Crystal & Symmetry & Method & min. optical phonon freq. at Γ (imag. as negative) [cm^-1] \\
\hline
KScSn$_2$O$_6$ & Amm2 & SevenNet-0+D3(BJ) (machine-learned potential) & 37.92 \\